Simulation summary

| Formula | Symmetry | Functional | High-frequency dielectric constant ε∞ (r2SCAN) | lab value |
|---|---|---|---|---|
| bixbyite aluminum(III) oxide | Ia-3 | DFT-r2SCAN | 3.04 | Al2O3 (phase not stated): electronic permittivity = 3.13 |